According to r²SCAN, the (110) surface of Ru [Fm-3m] (16.0 Å film) has a nearest-neighbor distance averaged over all atoms of 2.609 Å, a slab thickness between the outermost nuclei of 14.42 Å and a minimum nearest-neighbour distance of 2.541 Å. According to r²SCAN, the BaSr2Zn4 (100) surface [Immm] (11.0 Å thick film) has a nearest-neighbor distance averaged over all atoms of 2.933 Å, a slab thickness between the outermost nuclei of 8.916 Å and a minimum nearest-neighbour distance of 2.635 Å. At the GGA-PBEsol level, the Fe4Pt3Ni (110) surface [P4/mmm] (5.6 Å thick film) shows a nearest-neighbor distance averaged over all atoms of 2.540 Å, a slab thickness between the outermost nuclei of 3.793 Å and a minimum nearest-neighbour distance of 2.374 Å. At the r²SCAN level, the (001) surface of LaAu4 [I4/mmm] (4.8 Å film) shows a nearest-neighbor distance averaged over all atoms of 2.763 Å, a slab thickness between the outermost nuclei of 2.630 Å and a minimum nearest-neighbour distance of 2.695 Å. According to r²SCAN, the Fe2PtPdNi2 (101) surface [P4/mmm] (10.2 Å thick film) has a nearest-neighbor distance averaged over all atoms of 2.465 Å, a slab thickness between the outermost nuclei of 8.914 Å and a minimum nearest-neighbour distance of 2.358 Å. At the r²SCAN level, the MgPd5Ag4 (101) surface [P4/mmm] (12.3 Å thick film) shows a nearest-neighbor distance averaged over all atoms of 2.716 Å, a slab thickness between the outermost nuclei of 11.50 Å and a minimum nearest-neighbour distance of 2.627 Å. According to GGA-PBEsol, a thin (110)-oriented layer of YPd2Sn (thickness of about 7 Å, with substitution of the outermost Pd by Ni) has a nearest-neighbor distance averaged over all atoms of 2.726 Å, a distance between the outermost atomic planes of 4.836 Å and a distance from a substituted site to the nearest host atom in the film of 2.593 Å. According to r²SCAN, the AgAl8 (110) surface [I4/mmm] (12.1 Å thick film) has a nearest-neighbor distance averaged over all atoms of 2.823 Å, a slab thickness between the outermost nuclei of 10.19 Å and a minimum nearest-neighbour distance of 2.810 Å. According to r²SCAN, the Mg2Pd3As2 (010) surface [C2/m] (9.2 Å thick film) has a nearest-neighbor distance averaged over all atoms of 2.530 Å, a slab thickness between the outermost nuclei of 7.696 Å and a minimum nearest-neighbour distance of 2.430 Å. According to HSE, the SrAuSbTe3 (010) surface [P21/m] (6.6 Å thick film) has a nearest-neighbor distance averaged over all atoms of 2.827 Å, a slab thickness between the outermost nuclei of 5.096 Å and a minimum nearest-neighbour distance of 2.655 Å. At the r²SCAN level, the (110) surface of Ni2GaSi [P4/mmm] (7.9 Å film) shows a nearest-neighbor distance averaged over all atoms of 2.367 Å, a slab thickness between the outermost nuclei of 6.189 Å and a minimum nearest-neighbour distance of 2.287 Å. According to r²SCAN, the (11-20) surface of NaRhSe2 [R-3m] (7.6 Å film) has a nearest-neighbor distance averaged over all atoms of 2.547 Å, a slab thickness between the outermost nuclei of 5.874 Å and a minimum nearest-neighbour distance of 2.380 Å. At the HSE level, the (001) surface plane of ZnSiO3 (zinc metasilicate) [Pnma] (9.6 Å thick film) shows a nearest-neighbor distance averaged over all atoms of 1.807 Å, a slab thickness between the outermost nuclei of 8.913 Å and a minimum nearest-neighbour distance of 1.669 Å. At the r²SCAN level, the (110) surface of AuAg4 [I4/mmm] (8.1 Å film) shows a nearest-neighbor distance averaged over all atoms of 2.853 Å, a slab thickness between the outermost nuclei of 6.086 Å and a minimum nearest-neighbour distance of 2.837 Å. According to GGA-PBEsol, a (001) film of Sc2Ti2CBi2 (about 15 Å thick (on the ordered crystal's own axes), with Hf for the outermost Sc) has a nearest-neighbor distance averaged over all atoms of 2.386 Å, a distance between the outermost atomic planes of 12.22 Å and a distance from a substituted site to the nearest host atom in the film of 2.131 Å. According to r²SCAN, the PtTe5 (100) surface [Cmmm] (4.1 Å thick film) has a nearest-neighbor distance averaged over all atoms of 2.716 Å, a slab thickness between the outermost nuclei of 1.873 Å and a minimum nearest-neighbour distance of 2.540 Å. At the r²SCAN level, the Y2HfO5 (001) surface [Cmcm] (10.8 Å thick film) shows a nearest-neighbor distance averaged over all atoms of 2.089 Å, a slab thickness between the outermost nuclei of 8.761 Å and a minimum nearest-neighbour distance of 1.952 Å. According to r²SCAN, the Ta4Al2CN (11-20) surface [P-3m1] (6.0 Å thick film) has a nearest-neighbor distance averaged over all atoms of 2.240 Å, a slab thickness between the outermost nuclei of 4.578 Å and a minimum nearest-neighbour distance of 2.011 Å. At the GGA-PBEsol level, the (110) surface of CoSn4 [Ccce] (8.2 Å film) shows a nearest-neighbor distance averaged over all atoms of 2.541 Å, a slab thickness between the outermost nuclei of 7.189 Å and a minimum nearest-neighbour distance of 2.508 Å. At the GGA-PBEsol level, the (11-20) surface of CoNi3Cu3 [R3m] (6.2 Å film) shows a nearest-neighbor distance averaged over all atoms of 2.384 Å, a slab thickness between the outermost nuclei of 4.939 Å and a minimum nearest-neighbour distance of 2.294 Å. According to HSE, the (100) surface of Ga2BAs2Sb [Imm2] (9.7 Å film) has a nearest-neighbor distance averaged over all atoms of 2.227 Å, a slab thickness between the outermost nuclei of 8.266 Å and a minimum nearest-neighbour distance of 2.021 Å. At the r²SCAN level, the Nb5CrMn4 (110) surface [P4/mmm] (6.4 Å thick film) shows a nearest-neighbor distance averaged over all atoms of 2.623 Å, a slab thickness between the outermost nuclei of 4.726 Å and a minimum nearest-neighbour distance of 2.596 Å. According to r²SCAN, the ordered In0.5Ga0.5O (10-10) surface [R-3m] (4.3 Å thick film) has a nearest-neighbor distance averaged over all atoms of 2.004 Å, a slab thickness between the outermost nuclei of 4.367 Å and a minimum nearest-neighbour distance of 1.867 Å. At the r²SCAN level, the (11-20) surface of In4NP3 [P3m1] (8.0 Å film) shows a nearest-neighbor distance averaged over all atoms of 2.362 Å, a slab thickness between the outermost nuclei of 6.877 Å and a minimum nearest-neighbour distance of 2.054 Å.